Calculated properties

## N/Ti-terminated TiN(100) with adsorbed CH3CH2C
rev-vdW-DF2 results
net Bader charge of the adsorbate: -0.26 e
change in work function due to adsorption of one adsorbate per 1.07 nm²: -0.01 eV
highest harmonic vibrational frequency of the adsorbate: 3008 cm⁻¹